First-principles data

| crystal | case | functional | remark | Fermi-contact hyperfine coupling a for silicon-29 [MHz] | A$_{dip}$(²⁹Si) (A∥ = A$_{iso}$ + 2A_dip) [MHz] |
|---|---|---|---|---|---|
| alpha-quartz silica | C–K defect pair (C$_{O}$–K$_{i}$), charge 0, spin 1/2, about C1 symmetry, nucleus: Si with 3 O at 1.61 to 1.62 Å and 1 C at 1.82 Å, 1.82 Å from the atom with the most spin | PBEsol on HSE06 geometries | the isotropic part lacks core polarization | 39.2 | -1.07 |
| 4H-silicon carbide | Be–Ti defect pair (Be$_{Si}$–Ti$_{Si}$), 4H polytype, charge -1, spin 1/2, on the hexagonal site of Si and the quasi-cubic site of Si, about C1 symmetry, nucleus: Si with 4 C at 1.86 to 1.90 Å, 1.86 Å from the atom with the most spin, the 2nd highest in isotropic coupling's size of 3 such | DD-PBE0 on HSE06 geometries | the isotropic part lacks core polarization | 23.2 | 0.57 |
| diamond cubic silicon | Ge–Se defect pair (Ge$_{Si}$–Se$_{Si}$), charge +1, spin 1/2, about C3v symmetry, nucleus: Si with 3 Si at 2.34 to 2.35 Å and 1 Se at 2.51 Å, 4.21 Å from the atom with the most spin, mean of 3 alike | r2SCAN on HSE06 geometries | probably depends on the cell's size; the isotropic part lacks core polarization | -27.3 | -11.6 |